Computed values

At the rev-vdW-DF2 level, an ordered monolayer of the carboxylic acid C3H6O2 (R-COOH → RCOO* + H*, R = ethyl, H* on a surface anion) on clean monoclinic HfO2(001) (2.53 molecules per nm², 2 per cell) (remark: this kind of calculation missed its lab check; includes a rearrangement of the surface) shows a ML thickness (top atom of uncoated substrate to top atom of film, leaving out H) of 3.1 Å.
At the rev-vdW-DF2 level, an ordered monolayer of the phosphonic acid C11H26NO3P (R-PO(OH)2 → RPO3H* + ½ H2, R = 11-aminoundecyl) on pristine Cu(111) (5.21 molecules per nm², 2 per cell) (remark: this kind of calculation missed its lab check) shows a ML thickness (top atom of uncoated substrate to top atom of film, leaving out H) of 16.4 Å.
At the rev-vdW-DF2 level, an ordered monolayer of the phosphonic acid C10H6F17O3P (R-PO(OH)2 → RPO3* + H2, R = 1H,1H,2H,2H-perfluorodecyl) on pristine Mo(110) (3.58 molecules per nm², 1 per cell) (remark: this kind of calculation missed its lab check) shows a ML thickness (top atom of uncoated substrate to top atom of film, leaving out H) of 15.7 Å.
At the rev-vdW-DF2 level, an ordered monolayer of the thiol C18H38S (R-SH → RS* + H*, R = octadecyl, H* on a surface anion) on clean monoclinic WO3(001) (1.84 molecules per nm², 1 per cell) (remark: this kind of calculation missed its lab check; protons moved, so the layer isn't quite the equation's product) shows a ML thickness (top atom of uncoated substrate to top atom of film, leaving out H) of 8.0 Å.
At the rev-vdW-DF2 level, an ordered monolayer of the amine C8H19N (R-NH2 → RNH2*, R = octyl) on clean (0001) facet of α-phase Al2O3 (2.56 molecules per nm², 1 per cell) (remark: this kind of calculation missed its lab check) shows a ML thickness (top atom of uncoated substrate to top atom of film, leaving out H) of 6.6 Å.
According to rev-vdW-DF2, an ordered monolayer of the phosphonic acid C18H39O3P (R-PO(OH)2 → RPO3H* + H*, R = octadecyl, H* on a surface anion) on clean anatase TiO2(101) surface (2.58 molecules per nm², 1 per cell) (remark: this kind of calculation missed its lab check) has a ML thickness (top atom of uncoated substrate to top atom of film, leaving out H) of 12.7 Å.